Simulation summary

Compound	System	Functional	Remark	Result
the aqueous cleavage of the Si-O bond of SiF3-OSi(OH)3 (a cluster model of SiO2) by HO2⁻ (keeping its O-O bond)	3 further explicit waters, etchant at 1 mol/L, associative path	r2SCAN-D4/SMD//B3LYP-D4	this method missed its lab check; in ωB97M-V/SMD it lies below a neighboring minimum, so is no barrier from that side	TS2 free energy referenced to the free reactants (H-transfer step, T = 25 °C) -34.4 kJ mol⁻¹
free-standing puckered SnS ML with Cl at one S site	-	dielectric-dependent range-separated hybrid r2SCAN	such values missed their lab check	transition level (+/-) above E_v 2.24 eV; transition level (+/-) below E_c 0.84 eV; charge-state transition energy E(+1/-1) on the absolute vacuum scale -3.43 eV